Computed values

Os₂SmSi₂ (space group I4/mmm), Os-189 Moessbauer spectrometry by r²SCAN => isomer shift against a source of ¹⁸⁹Ir (Os) 0.17 mm/s, quadrupole coupling (Os) 12.96 mm/s, field gradient Vzz (Os) 18.2 ×10²¹ V/m², field gradient's asymmetry (Os) 0.00
GdOsB2 (space group Pnma), 189Os Mössbauer spectrum by r²SCAN => isomer shift against a source of ¹⁸⁹Ir (Os) -0.06 mm/s, quadrupole coupling (Os) 13.54 mm/s, field gradient Vzz (Os) 19.0 ×10²¹ V/m², field gradient's asymmetry (Os) 0.66
OsW₂B₂ (space group Pnnm), Os-189 Moessbauer spectrometry by r²SCAN => isomer shift against a source of ¹⁸⁹Ir (Os) 0.00 mm/s, quadrupole coupling (Os) 12.98 mm/s, field gradient Vzz (Os) 18.2 ×10²¹ V/m², field gradient's asymmetry (Os) 0.58
Be₃Os₂Fe (space group P6₃/mmc), Os-189 Moessbauer spectrometry by r²SCAN => isomer shift against a source of ¹⁸⁹Ir (Os) -0.24 mm/s, quadrupole coupling (Os) 4.84 mm/s, field gradient Vzz (Os) 6.80 ×10²¹ V/m², field gradient's asymmetry (Os) 0.00
Os₄ThP₁₂ (space group Im3̄), Os-189 Moessbauer spectrometry by r²SCAN => isomer shift against a source of ¹⁸⁹Ir (Os) -0.03 mm/s, quadrupole coupling (Os) 6.72 mm/s, field gradient Vzz (Os) 9.43 ×10²¹ V/m², field gradient's asymmetry (Os) 0.00
OsPuB₄ (space group Cmmm), Os-189 Moessbauer spectrometry by r²SCAN => isomer shift against a source of ¹⁸⁹Ir (Os) -0.05 mm/s, quadrupole coupling (Os) -4.35 mm/s, field gradient Vzz (Os) -6.11 ×10²¹ V/m², field gradient's asymmetry (Os) 0.85
La2Ni3OsSi4 (space group P-4m2), 189Os Mössbauer spectrum by r²SCAN => isomer shift against a source of ¹⁸⁹Ir (Os) -0.32 mm/s, quadrupole coupling (Os) -0.19 mm/s
OsYGeSi (space group P2₁/m), Os-189 Moessbauer spectrometry by r²SCAN => isomer shift against a source of ¹⁸⁹Ir (Os) -0.03 mm/s, quadrupole coupling (Os) -9.40 mm/s, field gradient Vzz (Os) -13.2 ×10²¹ V/m², field gradient's asymmetry (Os) 0.32
Os₂LuSi₂ (space group I4/mmm), Os-189 Moessbauer spectrometry by r²SCAN => isomer shift against a source of ¹⁸⁹Ir (Os) 0.18 mm/s, quadrupole coupling (Os) 12.83 mm/s, field gradient Vzz (Os) 18.0 ×10²¹ V/m², field gradient's asymmetry (Os) 0.00
Os₂GdCP (space group Cmcm), Os-189 Moessbauer spectrometry by r²SCAN => isomer shift against a source of ¹⁸⁹Ir (Os) 0.11 mm/s, quadrupole coupling (Os) -5.64 mm/s, field gradient Vzz (Os) -7.93 ×10²¹ V/m², field gradient's asymmetry (Os) 0.38
Os3Be17 (space group Im-3), 189Os Mössbauer spectrum by r²SCAN => isomer shift against a source of ¹⁸⁹Ir (Os) 0.02 mm/s, quadrupole coupling (Os) -11.16 mm/s, field gradient Vzz (Os) -15.7 ×10²¹ V/m², field gradient's asymmetry (Os) 0.75